r2SCAN run on FeIrS4 (P21/c) finished: volume = 14 Å³ per atom
r2SCAN run on Sr2MnZn2As2O2 (I4/mmm) finished: net magnetic moment = 0.0 μB per atom
r2SCAN run on zirconia (ZrO2) (Pnma) finished: energy above hull = 105 meV/atom, cohesive energy = 7.43 eV/atom, density = 5.06 g/cm³ [observed: ZrO2 (phase not stated): cohesive energy = 7.573 eV per atom (heats of formation), density = 5.75 g/cm³ (ceramic, listed as bulk density)]
r2SCAN run on Na3Li3MgCl8 (R-3m) finished: energy above hull = 8 meV/atom, cohesive energy = 3.43 eV/atom, density = 2.15 g/cm³
r2SCAN run on Y4RhIr3 (P4/mmm) finished: unscreened plasma energy of free electrons = 3.83 eV, least unscreened plasma energy over polarisations = 3.64 eV, lowest plasmon = 11.09 eV, plasmonic quality −ε1/ε2 at 633 nm = 0.85, sunlight absorbed by an opaque piece = 36 %, daylight through a 10 nm film = 47 %
r²SCAN+U shifted to the HSE06 gap run on NaNdFeWO6 (P2_1) finished: refractive index at long wavelengths = 2.18, electronic permittivity = 4.76, refractive index at 589 nm = 2.30, birefringence at long wavelengths = 0.105, birefringence at 589 nm = 0.180, onset of direct absorption at 1 per μm = 2.52 eV
r2SCAN run on HfRh3Al2 (P4/mmm) finished: shear modulus = 96.2 GPa, Young's modulus = 250 GPa, Poisson ratio = 0.30, density = 10.3 g/cm³, hydrostatic bulk modulus = 205 GPa, universal anisotropy index = 0.22
r²SCAN+rVV10 run on Cs3La2YTe6 (C2/m) finished: formation energy = -1.7 eV per atom
r2SCAN run on Ra2H3Cl (P-3m1) finished: hole mass (in the ab plane) = 0.41 m_e
r2SCAN run on Ni3In2Se2 (R-3m) finished: elastic constant (C11) = 124 GPa, elastic constant (C12) = 59.6 GPa, elastic constant (C13) = 54.5 GPa, elastic constant (C33) = 138 GPa, elastic constant (C44) = 42.5 GPa, elastic constant (C14) = -15.9 GPa
r2SCAN run on CrFe2Zn (Cmmm) finished: resistivity times mean free path along worst axis = 14.6 ×10⁻¹⁶ Ω m², spin polarisation of current = 32 %
r2SCAN run on Sr3CdPtO6 (R-3c) finished: mean Bader charge (Sr) = 1.60 e, mean Bader charge (Cd) = 1.18 e, mean Bader charge (Pt) = 1.44 e, mean Bader charge (O) = -1.24 e